Simulation summary

compound, case, theory, remark, result
M-phase (P21/c) HfO2 (010) film with 6 layers of metal ions and vacuum on both sides, "O → NH substitution, 2 per 26 Å² on each side", one-shot HSE06 on r2SCAN+rVV10 orbitals and geometries, not checked against measurements; sensitive to the arrangement of H; the k-mesh can miss a band edge, ionisation energy (mean of both faces) 6.49 eV; electron affinity (mean of both faces) 1.07 eV; calculated band gap (counting any surface states) 5.4 eV
M-phase (P21/c) ZrO2 (-101) film with 12 layers of metal ions and vacuum on both sides, without adsorbed species, r2SCAN+rVV10, not checked against measurements; the k-mesh can miss a band edge, ionisation energy (mean of both faces) 6.61 eV; electron affinity (mean of both faces) 2.38 eV; calculated band gap (counting any surface states) 4.2 eV
a free-standing (100) film of 8 cation layers cut from monoclinic (P21/c) Hf0.5Zr0.5O2, "Hf and Zr in alternate planes, bare", HSE06 on r2SCAN+rVV10 geometries, this method missed its lab check; the k-mesh can miss a band edge, "ionisation energy (from the bulk band edge, mean of both faces) 8.56 eV"